First-principles data

| Crystal | Space group | System | Functional | Remark | Result |
|---|---|---|---|---|---|
| ordered HgSe0.2Te0.8 | I-4, No. 82 | - | Stillinger-Weber (force field) | - | Voigt–Reuss–Hill shear modulus 15.11 GPa; Hill Young's modulus EH 40.68 GPa; elastic constant C11 61.57 GPa; elastic constant C12 33.85 GPa; elastic constant C13 36.45 GPa; elastic constant C33 59.04 GPa |
| ordered Hg0.75Zn0.25Se0.25Te0.75 | Pmm2, No. 25 | - | DFT (PBEsol) | - | calculated electronic gap between occupied and empty levels 0.000 eV |
| B1 S5 Y6 | C2/m, No. 12 | (010)-oriented surface, slab thickness = 11.6 Å | DFT (r2SCAN) | - | γ_surf 1.06 J/m2 |
| 8H-silicon carbide | P63mc, No. 186 | point defect Se_{C} (site 4 of 4), 12.5% Se-doped | DFT (PBEsol) | - | calculated electronic gap between occupied and empty levels 0.000 eV |
| O8 Rb1 | C2/m, No. 12 | - | hybrid DFT (HSE06) | doubtful: it includes the strain energy of another functional's geometry | formation energy 0.09 eV per atom |
| Ge11 O16 Pb1 | C222, No. 21 | - | DFT (r2SCAN) | - | formation energy -1.38 eV per atom |
| Ir1 Rh1 Ta1 Zn1 | I-4m2, No. 119 | neutral point defect V_{Ta}, 32-atom supercell, referenced to the pure elements | DFT (PBEsol) | - | formation enthalpy 3.94 eV |
| YTiVIr2 | F222 | - | HSE12s | - | calculated energy band gap 0.00 eV |
| Ga5 Sc1 Zn1 | P4/mmm, No. 123 | neutral point defect Ga_{i}, 28-atom supercell, referenced to the pure elements | hybrid DFT (HSE06) | doubtful: it includes the strain energy of another functional's geometry | formation enthalpy 0.94 eV |
| Hf4Co7Ge6 | Im-3m | Zr substituting for Hf, 1 in 8 | TM | - | electronic DOS in a window of about ±0.4 eV centered on the Fermi energy 0.534 states/eV per atom |
| ordered GaP0.375As0.25Sb0.375 | P3m1, No. 156 | point defect Si_{Ga} (next to 1 P and 3 Sb), sublattice concentration 1/24 | DFT (r2SCAN) | - | ΔE_sub 1.22 eV |
| Nb6Mn5Ru | Immm | - | DFT (r2SCAN) | - | min. optical phonon freq. at Γ (imag. as negative) 135.3 cm-1 |
| GaB3N4 | P-43m | - | PBEsol+D3 | - | formation energy -0.84 eV per atom |
| Al2 Mg2 S3 Te2 | P-3m1, No. 164 | - | r2SCAN+rVV10 | - | conduction-band effective mass 0.34 mₑ |
| La1 Pd1 Pt2 Si2 | P-3m1, No. 164 | (10-10)-oriented surface, slab thickness = 10.9 Å | SG4 | doubtful: it includes the strain energy of another functional's geometry | γ_surf 1.92 J/m2 |
| rock-salt magnesia | - | point defect Ga_{Mg}, 6.25% Ga-doped | LDA+SOC | doubtful: the moment doesn't fit the electron count, so bands are partly filled on this k-mesh | net μ_spin per cell 0.584 Bohr magnetons; maximum site-projected spin moment 0.219 Bohr magnetons; largest absolute orbital contribution to an atom's magnetic moment 0.000 Bohr magnetons |
| Ag4 Cu3 | I4mm, No. 107 | (100)-oriented surface, slab thickness = 5.6 Å | EAM (force field) | doubtful: the cells may differ in a second way, such as a distortion that only some of them made, so their differences needn't come from the stated change | γ_surf 1.06 J/m2 |
| Ga3 Ge1 Sr4 | Pmm2, No. 25 | point defect Ca_{Sr} (next to 5 Ga and 2 Ge), sublattice concentration 1/16 | PET-OMAD-S (machine-learned potential) | - | ΔE_sub -0.04 eV |
| ordered Cd0.2Hg0.4Zn0.4Se | Imm2, No. 44 | (010)-oriented surface, slab thickness = 8.3 Å | hybrid DFT (HSE06) | - | electron affinity 4.26 eV |
| Ga1 Hf4 N2 Sn1 | P-6m2, No. 187 | neutral point defect Hf_{Ga}, 32 atoms/cell | DFT (r2SCAN) | - | electronic DOS in a window of about ±0.4 eV centered on the Fermi energy 0.381 states/eV per atom |
| Ga9 Mn2 Zn1 | P1, No. 1 | middle dopant pair | hybrid DFT (HSE06) | - | electronic DOS in a window of about ±0.4 eV centered on the Fermi energy 0.346 states/eV per atom; spin polarization near the Fermi level -32.75 %; net μ_spin per cell 12.52 Bohr magnetons; maximum site-projected spin moment 3.356 Bohr magnetons |
| ordered Ta0.75Nb0.25Co3 | Cmmm, No. 65 | neutral point defect V_{Co} (site 4 of 4), 32 atoms/cell | PBEsol+DMFT | - | maximum long-time d-shell magnetic moment in the paramagnetic phase 0.255 Bohr magnetons; instantaneous d-shell moment (maximum over sites) 1.730 Bohr magnetons |
| MgCd2ZnSe4 | Pm | neutral Zn vacancy, 32-atom cell | hybrid DFT (HSE06) | doubtful: the k-mesh, or the interpolation on it, may be too coarse | calculated largest Eg near the Fermi energy 2.121 eV |
| Ag3 Ga2 La1 O6 | C2/m, No. 12 | - | DFT (PBEsol) | - | formation energy -1.52 eV per atom |
| N4 Ti4 V1 | I4/m, No. 87 | (001)-oriented surface, slab thickness = 4.2 Å | DFT (r2SCAN) | - | mean distance to the closest neighbouring atom 2.018 angstrom; slab thickness d between the centres of the outermost atoms 2.310 angstrom; shortest interatomic distance d_min 2.008 angstrom |
| CaSO | Imm2 | - | HISS | - | calculated energy band gap 3.44 eV |
| Ac1 Br1 F1 I1 | R3m, No. 160 | sheet, layer number N = 1 | rVV10 | - | calculated minimum direct band gap 3.477 eV |
| As3 In6 P2 Sb1 | P1, No. 1 | neutral point defect V_{P} (site 2 of 2), 24-atom supercell, referenced to the pure elements | r2SCAN+D3(BJ) | - | formation enthalpy 2.60 eV |
| Nb2 O7 Sr3 | I4/mmm, No. 139 | neutral point defect Nb_{i}, 24-atom supercell, referenced to the pure elements | DFT (PBEsol) | - | formation enthalpy 8.99 eV |
| ordered GaP0.2As0.6Sb0.2 | Imm2, No. 44 | (010)-oriented surface, slab thickness = 8.1 Å | r2SCAN+D3(BJ) | - | electron affinity 3.93 eV |
| KNa2CrO4 | I-42m | (100) surface, 8.6 Å film | HISS | - | electron affinity 3.39 eV |
| Au1 Mg1 P1 | P3m1, No. 156 | (11-20)-oriented surface, slab thickness = 8.2 Å | hybrid DFT (HSE06) | doubtful: this k-mesh is coarse for a metal | electron affinity 3.88 eV |